| Formula | Case | Functional | Remark | Result |
|---|---|---|---|---|
| gaseous Si2⁻ | doublet, anion of: disilicon | ωB97X-D3(BJ) | - | zero-point energy 0.038 eV; vibrational wavenumber in the harmonic approximation 616 1/cm |
| gaseous TaBr2⁻ | triplet, anion of: tantalum dibromide | ωB97X-D3(BJ) | a ground state's spin is unsure | zero-point energy 0.033 eV |
| gaseous InClI⁻ | singlet, anion of: chloroiodoindium | ωB97X-D3(BJ) | - | zero-point energy 0.029 eV |
| gaseous S(OH)(OiPr) | name: hydroxo(isopropoxo)sulfur | ωB97X-D3(BJ) | - | zero-point energy 3.120 eV |
| gaseous SnEt3 | name: triethyltin | ωB97X-D3(BJ) | - | zero-point energy 5.319 eV |
| gaseous WCl5(OMe2)⁺ | singlet, cation of: pentachloro(dimethyl ether)tungsten | ωB97X-D3(BJ) | - | zero-point energy 2.475 eV |
| gaseous Mo(CO)(PF3)⁻ | doublet, anion of: carbonyl(trifluorophosphine)molybdenum | ωB97X-D3(BJ) | - | zero-point energy 0.487 eV; smallest harmonic wavenumber 38 1/cm; harmonic wavenumber of the highest-frequency mode 1835 1/cm |
| gaseous PbCl2⁺ | doublet, cation of: lead dichloride | ωB97X-D3(BJ) | - | zero-point energy 0.048 eV |